Calculated properties

Compound; Case; Functional; Remark; Electron affinity χ [eV]
GeBiSbTe4; 2D sheet; rSCAN; doubtful; 4.9
GeSnSSe3; sheet; PBEsol; doubtful; 5.5
SnGeBi4Te8; 2D sheet, strained +2.4% along both in-plane axes; PBE; -; 4.6
WMoSe4; sheet; HSE06@PBE; -; 3.2
Bi3AsSeSTe4; 2D sheet, cell parameters taken from Bi3SbSeSTe4; PBE+D3; doubtful; 4.6
CdCl2; 2D sheet; PBEsol; -; 3.9
ZrSSe; 2D sheet, strained +2% along both in-plane axes; LDA; doubtful; 5.1
BiSBr; sheet; LDA; -; 5.2
Bi2Te2Se; 2D sheet, strained +2.4% along both in-plane axes; PBEsol; -; 5.0
Sn3SeS5; 2D sheet; PBE; doubtful; 5.1
Pb2SSe; sheet; RPBE; doubtful; 2.7
SnGeSe2; 2D sheet; HSE06; -; 3.8
ZrSnSe4; sheet, +0.75% biaxial strain in its plane; HSE06; -; 6.1
GaS; sheet, on the lattice of GaSe; rev-vdW-DF2; -; 4.8
LuYCl6; 2D sheet; r2SCAN; -; 3.0
GaN; 2D sheet; HSE06@PBE; -; 2.6